Calculated properties

Si-I, substitutional Cu dopant, charge 0, spin 1/2, about Cs symmetry, nucleus: Si with 4 Si at 2.34 to 2.36 Å, 2.34 Å from the atom with the most spin, mean of 2 alike by PBEsol on HSE06 geometries (remark: not the lowest state that a search found; not HSE06's ground state; a mean over unlike nuclei or directions; may be spin-contaminated; sensitive to the k-mesh; the isotropic part lacks core polarization) => ²⁹Si a_iso -9.02 MHz, ²⁹Si anisotropic hyperfine parameter b (with A∥ = a + 2b) -3.81 MHz